DFT results

LDA predicts that Fe2Si [P-62m, no. 189] has a magnetization M of 1.3 Bohr magnetons per atom. HSE12s predicts that NaAc2RuSe6 [Fm-3m] (remark: not the ground state) has a magnetization M of 0.3 Bohr magnetons per atom. HSE06 gives NbCo3NiAg [R3m, no. 160] (at p = 4 GPa) a magnetization M of 0.9 Bohr magnetons per atom. r2SCAN predicts that SmSF [R-3m, no. 166] has a magnetization M of 1.7 Bohr magnetons per atom. HSE06 gives MnIrCoAl [P4/nmm] (+2.4% uniaxial strain along [001]) a magnetization M of 1.3 Bohr magnetons per atom. Experimentally, FeCo2Ga (Fm-3m) has a saturation moment per atom of 1.29 μB (at 4.2 or 5 K). PBEsol gives Heusler FeCo2Ga a magnetization M of 1.2 Bohr magnetons per atom. PBEsol gives rutile VO2 (parallel spins) a magnetization M of 0.3 Bohr magnetons per atom. r2SCAN predicts that Ti2Co [I4/mmm, no. 139] (under uniaxial strain of -1.2% in the [110] direction) has a magnetization M of 0.2 Bohr magnetons per atom.